{"formula": "Sc6Ga2O", "sg": "Fm-3m, #225", "case": "neutral V(O) defect, supercell of 36 atoms", "xc": "GGA-PBEsol", "electronic density of states near the Fermi level (within about 0.4 eV) [states/eV per atom]": 0.981}
{"formula": "PbZrF6", "sg": "Cmme", "case": "(110) surface, 12.5 Å film", "xc": "r2SCAN+rVV10", "EA [eV]": 2.97}
{"formula": "Nb2Ru3Al", "sg": "P4/mmm", "case": "(110) surface, 4.4 Å film", "xc": "GGA-PBEsol", "electronic density of states near the Fermi level (within about 0.2 eV) [states/eV per atom]": 0.839}
{"formula": "In2Ga3Al3Sb8", "sg": "P1, #1", "case": "neutral V(In) defect (site 1 of 2), supercell of 32 atoms", "xc": "HSE", "computed largest E_g near the Fermi energy [eV]": 0.441, "computed electronic gap between occupied and empty levels [eV]": 0.000}
{"formula": "Ta8Ni(110) surface", "sg": "I4/mmm, #139", "case": "d_slab = 6.7 Å", "xc": "optPBE-vdW", "remark": "doubtful: it includes the strain energy of another functional's geometry", "E_surf [J/m²]": 2.65}
{"formula": "K2MnCl4Br2", "sg": "I4/mmm, #139", "xc": "r²SCAN", "computed largest E_g near the Fermi energy [eV]": 0.746, "computed electronic gap between occupied and empty levels [eV]": 0.746}
{"formula": "Os4Ga", "sg": "I4/m, #87", "xc": "HSE", "computed band gap [eV]": 0.00}
{"formula": "α-BaZrP2O8", "sg": "C2/m", "case": "Cl substituting for O (site 2 of 3), 1 in 32", "xc": "HSE", "substitution energy E_sub [eV]": 4.63}